DFT results

| Formula | Space group | System | Method | Remark | Result |
|---|---|---|---|---|---|
| a-In–Ga–Zn–O with cation ratio In:Ga:Zn = 3:1:1 | - | O atom (bonded to 1 In and 2 Ga; 2.78 Å from the defect) at an O vacancy holding two H (charge +2; as one H on metal and a hydroxyl; the missing O was bonded to 2 In and 1 Ga; nearest metals Ga at 1.7 Å, In at 2.3 Å, In at 2.9 Å, In at 3.3 Å and Zn at 3.4 Å) | HSE06 on r2SCAN geometries | such values missed their lab check; a learned potential made the glass; includes a lasting rearrangement of the glass | oxygen-17 quadrupolar coupling C_Q 3.19 MHz |
| the gas-phase protolysis Ga(C2H5)2(CH3O) + CH3OH → Ga(C2H5)(CH3O)2 + C2H6 | - | - | ωB97M-V//ωB97X-D3(BJ) | - | κ_Eck at 100 °C for the highest-lying TS 4.2; κ_Eck at 200 °C for the highest-lying TS 2.3; κ_Eck at 300 °C for the highest-lying TS 1.7; κ_Eck at 400 °C for the highest-lying TS 1.5 |
| amorphous In-Ga-Zn oxide (In:Ga:Zn = 2:3:1) | - | Zn atom (bonded to 3 O and 1 H; to 4 O without the defect; 1.69 Å from the defect) at interstitial H (charge -1; as H on metal; nearest metals Ga at 1.7 Å, Zn at 1.7 Å, Ga at 2.5 Å, In at 3.5 Å and In at 3.6 Å) | r2SCAN meta-GGA | not checked against measurements; a learned potential made the glass; usually not the lowest form at this charge; includes a lasting rearrangement of the glass; without the cell's charged background, about 0.2 eV higher per unit of positive charge; with the core hole its sign may differ | initial-state Zn 1s binding energy relative to the average for zinc in the defect-free film 0.71 eV; change in the atom's initial-state Zn 1s binding energy on introducing the defect 0.54 eV |
| TeO2 glass | - | reaction Te-O + HF → Te-F + H-O of one molecule with one Te-O bond, one bond chosen as representative, 2.13 Å long, coordination 4 O at the attacked Te and 2 Te at the leaving O, angle at that O 132° | PBE0-D3(BJ) on r2SCAN+rVV10 geometries | a learned potential made the glass | calculated band gap at Γ of the host cell before the molecule is added 4.68 eV |
| Pt(CH3)2(CO)2* + H* -> Pt(CH3)(CO)2* + CH4* on Pt (111) | - | - | harmonic transition-state theory on RPBE//rev-vdW-DF2 | a ligand is bound by another atom than usual | log10(k_rev/s⁻¹) at 300 °C, per site at unit coverages 1.1 |
| OH-terminated amorphous InGaZnO4 (6.9 OH nm⁻²) | - | surface O atom (bonded to Ga and In, and to Ta of the adsorbate; 0.4 Å below the adsorbate-free surface's top heavy atom) beside the adsorbed product of the step O-Ta(NtBu)(NEt2)2* + H2O → O-Ta(NtBu)(NEt2)(OH)* + HNEt2 (earlier: Ta(NtBu)(NEt2)3 binds at O-H and loses NEt2 as HNEt2), surface coverage 0.86 nm⁻² | PBEsol ΔSCF on r2SCAN+rVV10 geometries | its lab check passed, but had no case like this; one small patch, and a learned potential made the glass; the surface is metastable, as it has a lower form; the product may have lower forms | O 1s core ionization energy (relative to the vacuum level of the surface with no adsorbate, calibrated using one experimental peak) 535.21 eV; oxygen 1s core-electron binding energy shift (ΔCEBE) from the same level in the substrate 0.56 eV |
| Si(100)-(2×1) slab with one NH2 at the same end of every dimer in a row and one H at the opposite end | - | O atom (bonded to 2 Si of the surface) of reacted N2O (split into N2 (with no bond to the surface) and O (on Si)), surface coverage 0.85 nm⁻² | HSE06 ΔSCF on r2SCAN+rVV10 geometries | not checked against measurements; other products may be lower | O 1s XPS chemical shift referenced to the O atom bonded to N in the free N2O molecule -6.35 eV |
| tetragonal Ta4N5 | I4/m, no. 87 | Cd_Ta defect | r2SCAN meta-GGA | not checked against measurements | heat of solution of cadmium (references: bulk Cd and bulk Ta) 4.47 eV |
| grain boundary diffusion of N along the Σ5 (210)[001] symmetric tilt grain boundary in fcc Cu | - | - | r2SCAN meta-GGA | this method missed its lab check | segregation energy relative to the most stable site in bulk Cu (negative = favourable) -0.78 eV |
| GaSb:Sn (F-43m, N_Sn = 2.7×10²⁰ cm⁻³, 1.56% of Ga sites) | - | regular array of uncharged dopant atoms, r2SCAN+rVV10-optimized cell of the undoped host, spin-orbit effects omitted | TASK on r2SCAN geometries | the same calculation in HSE06 missed its lab check; the sampled k-points may miss some valleys | εF − εv 1.308 eV; blue shift of the absorption edge 0.436 eV; m*e,opt 0.159 mₑ; plasma energy Ep without background dielectric screening 1.54 eV |
| Ru diffusion along the Σ3(111)[1-10] symmetric tilt GB in fcc Ir | - | - | r2SCAN meta-GGA | this method missed its lab check; not relaxed in its magnetic state | change in diffusion activation energy from bulk to boundary (direction of lowest activation energy) -0.69 eV; activation energy in the easiest direction minus the bulk value, plus the segregation energy -0.73 eV |
| gaseous AsCl2(OiPr) | - | name: dichloro(isopropoxy)arsine | ωB97M-V without VV10//ωB97X-D3(BJ) | not checked against measurements | average static electronic dipole polarizability 15.0 Å³ |
| β-Si3N4(0001) with 6.0 NH2 and 6.0 NH per nm² | - | band of the antisymmetric N-H stretch of weakly hydrogen-bonded NH2 bonded to Si (one mode per cell) at the reacting site after the step N-H* + Ru(EtCp)(dmpd) → N-Ru(EtCp)* + Hdmpd (dmpd = 2,4-dimethylpentadienyl), 1.5 nm² cell | rev-vdW-DF2 | the product may have lower forms | average length of the bonds undergoing the stretching vibration 1.019 Å |
| amorphous Ga-Zn-O with Ga:Zn = 1:1 | - | Zn atom (bonded to 5 O; to 4 O without the defect; 3.87 Å from the defect) at an O vacancy holding two H (charge 0; as two H on metals; the missing O was bonded to 2 Ga and 1 Zn; nearest metals Ga at 1.8 Å, Zn at 2.0 Å, Zn at 3.0 Å, Zn at 3.1 Å and Ga at 3.2 Å) | r2SCAN meta-GGA | such values missed their lab check; a learned potential made the glass; includes a lasting rearrangement of the glass | ⁶⁷Zn quadrupole coupling C_Q (eQV_zz/h) 28.9 MHz; EFG tensor asymmetry 0.20 |
| amorphous In-Ga-Zn oxide (In:Ga:Zn = 1:1:4) | - | Zn atom (bonded to 4 O; 2.11 Å from the defect) at an O vacancy (charge +2; the missing O was bonded to 1 In, 1 Ga and 2 Zn; nearest metals Zn at 2.1 Å, Zn at 2.3 Å, Ga at 2.3 Å, In at 2.6 Å and Ga at 2.9 Å) | HSE06 on r2SCAN geometries | such values missed their lab check; a learned potential made the glass | ⁶⁷Zn quadrupole coupling C_Q (eQV_zz/h) 36.6 MHz |
| O vacancy near the interface of SiO2 on Si0.5Ge0.5(001) strained to Si | - | a-SiO2 side, 0.4 Å from interface 1, site with 2 Si nearest neighbors | HSE06 hybrid DFT | one site in one model; one charge is only metastable; this method missed its lab check; includes rebonding | vertical charge transition level above the Si0.5Ge0.5 VBM (charge +2 → +1) 0.33 eV; Franck-Condon relaxation energy in charge state +1 after the vertical transition from +2 0.45 eV; mass-weighted displacement ΔQ between charge states +2 and +1 11.7 amu^½ Å |